When Co8Si3Ge (Pm) (-1% uniaxial strain along [010]) is calculated with MACE-MPA-0 (machine-learned potential), the volume is 10.8 Å³/atom.

When monoclinic ordered Ta0.5Nb0.5N (No. 6) (+2% (001) biaxial strain) is calculated with r²SCAN, the DOS near EF (about ±0.4 eV) is 0.065 states/eV per atom.